Calculated properties

Crystal	Symmetry	Case	Method	Result
beta-FeB4O7	-	substitutional Al on the B site (Al_B) (site 2 of 2), 1 in 16	r²SCAN	unit-cell parameter a 11.01 Å; lattice constant b 6.573 Å; length of lattice vector c 5.216 Å; mean dopant-site bond length (CN = 4) 1.710 Å; change in average atomic volume 2.522 %
In6PSb5	C2, no. 5	-	r²SCAN	unit-cell parameter a 14.40 Å; lattice constant b 6.434 Å; length of lattice vector c 9.128 Å; ρ_calc 5.498 g/cm^3; mean nearest-neighbour distance 2.724 Å; ∠(a, c) of the conventional cell 108.4 °